According to LDA, YAlPAs (#160) has an atomic volume of 25.4 Å^3/atom.
At the PET-OMat-S (machine-learned potential) level, intermetallic CoAlNi2 (#160) shows an E_f of -0.11 eV atom⁻¹.
According to GGA-PBEsol, intermetallic Co2PdPtNi2 (#156) (uniaxially strained by +1.6% along [0001]) has an average DOS within approximately ±0.2 eV of the Fermi level of 1.182 states/eV per atom, a spin polarization P close to the Fermi level of -70.69 %, a maximum site-projected spin moment of 1.871 μ_B, a strain-induced change in total energy of 3.067 meV per atom and a uniaxial stress (+ tensile, − compressive) of 5.131 GPa.
According to GGA-PBEsol, the barium hafnium zirconium oxide Ba3HfZr2O9 (#65) has an atomic volume of 14.6 Å^3/atom.